First-principles data

Q: What does r2SCAN+rVV10 give for initially bare Ni(111), after adsorbing 9.6 H per nm² (0.62 nm² cell) (remark: from a provisional projection; its electronic state is in doubt)?
A: The mean ICOHP of the intact back bonds to Ni before the modification (surface Ni bonded to 2 H of the added atoms) is -1.09 eV and the mean ICOHP of the intact back bonds to Ni after the modification (surface Ni bonded to 2 H of the added atoms) is -0.94 eV.

Q: What does r2SCAN+rVV10 give for NiAl(110) + 13.0 H/nm² (adsorbed on the bare surface) (0.92 nm² cell) (remark: from a provisional projection)?
A: The mean ICOHP of the intact back bonds to Ni before the modification (surface Al bonded to 1 H of the added atoms) is -1.42 eV and the mean ICOHP of the intact back bonds to Ni after the modification (surface Al bonded to 1 H of the added atoms) is -1.29 eV.